First-principles data

According to PBEsol, monoclinic Si4CSn2Ge in Cm has a mean nearest-neighbour (NN) separation for germanium of 2.372 Å and a mean nearest-neighbour (NN) separation for tin of 2.344 Å. At the r2SCAN level, orthorhombic Mg3SiGe in Pmc2_1 shows a mean nearest-neighbour (NN) separation for germanium of 2.404 Å.